compound & symmetry & case & functional & remark & quadrupole coupling eQVzz/h of ¹⁷O [MHz] & net spin on the atom (in its Voronoi cell) [electrons] \\
\hline
monoclinic hafnium oxide & P2$_{1}$/c, monoclinic & N$_{i}$–Ta$_{Hf}$ complex, charge +1, spin 1/2, about C1 symmetry, nucleus: O with 4 Hf at 2.13 to 2.29 Å, 2.79 Å from the atom with the most spin & r2SCAN on HSE06 geometries & this charge is never the stable one & -0.79 & 0.013 \\